First-principles data

ZrGe3Si2N8 (R-3m); HSE06 hybrid DFT; calculated min. direct gap 2.541 eV
akimotoite (MgSiO3) (R-3), -1.5% uniaxial strain along [1-100]; M06; calculated min. direct gap 9.402 eV [measured: unstrained MgSiO3 (enstatite, Pbca): band gap = 8.8 eV (300 K, normal-incidence specular reflectance)]
SrH2CaO2BrCl (Cm); HSE06 hybrid DFT; calculated min. direct gap 6.013 eV
V2MoO8 (No. 35), -2.25% uniaxial strain along [010]; TASK; calculated min. direct gap 2.057 eV